First-principles data

Q: What does GAM give for a (010)-oriented CuGe2P3 surface [Cc] (17.0 Å film) (remark: doubtful: it includes the strain energy of another functional's geometry)?
A: The surface energy σ is 0.68 J/m².

Q: What does MACE-MPA-0 (machine-learned potential) give for the (10-10) surface of Cs3AuO [P63/mmc] (13.4 Å film)?
A: The surface energy σ is 0.07 J/m².

Task: estimate the DFT (PBEsol) result for the (11-20) surface of CaNbB4 [P6/mmm] (4.6 Å film).
Answer: surface energy σ 2.78 J/m²

Q: What does r2SCAN meta-GGA give for a (11-20)-oriented KO3Br surface [R3m] (5.9 Å film)?
A: The surface energy σ is 0.19 J/m².

Task: estimate the CHGNet 0.3.0 (machine-learned potential) result for a (110)-oriented TaMn2Ge surface [Fm-3m] (6.2 Å film).
Answer: surface energy σ 1.18 J/m²

Q: What does DFT (PBEsol) give for a (100)-oriented Al4PAs2Sb surface [I-42m] (11.5 Å film)?
A: The surface energy σ is 1.09 J/m².

Task: estimate the r2SCAN+SOC result for the (101) surface of Ir3Si [I4/mcm] (4.4 Å film) (remark: doubtful: it includes the strain energy of another functional's geometry).
Answer: surface energy σ 2.34 J/m²

Q: What does DFT-LDA give for a (11-20)-oriented FeCo2Ni2 surface [R3m] (7.4 Å film) (remark: doubtful: it includes the strain energy of another functional's geometry)?
A: The surface energy σ is 3.34 J/m².

Task: estimate the r2SCAN+D4 result for a (11-20)-oriented Hg2Zn2S3Te surface [P3m1] (4.0 Å film) (remark: doubtful: it includes the strain energy of another functional's geometry).
Answer: surface energy σ 0.21 J/m²

Q: What does r2SCAN meta-GGA give for the (110) surface of Rh2CuAl [Fm-3m] (8.3 Å film)?
A: The surface energy σ is 2.08 J/m².

Q: What does r2SCAN+D4 give for a (100)-oriented InAlTe3 surface [P2_1/c] (12.4 Å film)?
A: The surface energy σ is 0.22 J/m².

Q: What does PET-OMat-S (machine-learned potential) give for a (100)-oriented FePd3 surface [I4/mmm] (5.8 Å film)?
A: The surface energy σ is 1.64 J/m².

Task: estimate the EAM (force field) result for a (0001)-oriented Au2Cu3 surface [R-3m] (10.7 Å film).
Answer: surface energy σ 1.35 J/m²
In experiments on Cu0.6Au0.4 (alloy), the mean surface energy is 0.93 J/m² (1123 K).

Q: What does HSEsol give for the (110) surface of Hf3Zn2In [P4/mmm] (8.5 Å film) (remark: doubtful: it includes the strain energy of another functional's geometry)?
A: The surface energy σ is 1.78 J/m².

Task: estimate the MS0 result for a (11-20)-oriented ZnInAsTe surface [R3m] (10.7 Å film) (remark: doubtful: it includes the strain energy of another functional's geometry).
Answer: surface energy σ 0.43 J/m²

Q: What does mBEEF give for a (10-10)-oriented Sc2HfB6 surface [P6/mmm] (18.8 Å film) (remark: doubtful: it includes the strain energy of another functional's geometry)?
A: The surface energy σ is 3.06 J/m².

Q: What does r2SCAN+SOC give for a (010)-oriented ZrTi5C6 surface [C2/m] (13.9 Å film) (remark: doubtful: it includes the strain energy of another functional's geometry)?
A: The surface energy σ is 3.81 J/m².

Task: estimate the DFT-LDA result for the (110) surface of ScAgZnAl [F-43m] (9.1 Å film) (remark: doubtful: it includes the strain energy of another functional's geometry).
Answer: surface energy σ 1.45 J/m²

Q: What does HSE06 hybrid DFT give for a (001)-oriented anticotunnite lithia surface (8.7 Å film)?
A: The surface energy σ is 0.61 J/m².

Task: estimate the PET-OMat-S (machine-learned potential) result for a (100)-oriented Pd3Ag4 surface [Immm] (4.2 Å film).
Answer: surface energy σ 1.18 J/m²

Q: What does DFT (PBEsol) give for a (10-11)-oriented Hf10Ga6C surface [P-31m] (8.7 Å film)?
A: The surface energy σ is 2.11 J/m².

Task: estimate the DFT (PBEsol) result for a (11-20)-oriented In5N4P surface [R3m] (5.4 Å film).
Answer: surface energy σ 1.09 J/m²

Task: estimate the N12 result for a (100)-oriented Mg2Zn2Al surface [P4/mbm] (9.9 Å film).
Answer: surface energy σ 1.16 J/m²

Task: estimate the r2SCAN+SOC result for a (001)-oriented PdAg2 surface [I4/mmm] (17.8 Å film).
Answer: surface energy σ 1.06 J/m²